First-principles data

rhombohedral ZnGeN2 (zinc germanium nitride) (R3m, No. 160), (11-20) slab, 6.4 Å thick film
functional: PBE
EA: 4.88 eV

trigonal VAsBr (P3m1, No. 156), 2D form, number of layers: 1
functional: LDA
net spin moment: 0.27 μB per atom

orthorhombic ordered InTe0.5S0.5(110) surface (Pmn2_1, No. 31), 7.8 Å thick film
functional: HSE06@PBE
calculated bandgap energy: 1.28 eV

delta-titanium hydride(110) surface (Fm-3m, No. 225), 4.7 Å thick film
functional: PET-MAD-S 1.6 (machine-learned potential)
E_surf: 1.68 J/m²